First-principles data

Task: estimate the PBEsol ΔSCF on r2SCAN+rVV10 geometries result for a surface Rh atom (bonded to H and 9 Rh; level with the adsorbate-free surface's top heavy atom; one of 6 alike) beside reacted SiH3(NEt2) (split into C4H10NSi (on Rh) and 3 × H (on Rh)) on adsorbate-free Rh (111) facet (adsorbed at an areal density of 1.01/nm²) (remark: its lab check passed, but had no case like this; other products may be lower).
Answer: Rh 3d5/2 binding energy (referenced to the Fermi level, calibrated to one measured line) 306.82 eV and Rh 3d5/2 relative binding energy (substrate line set to zero) -0.40 eV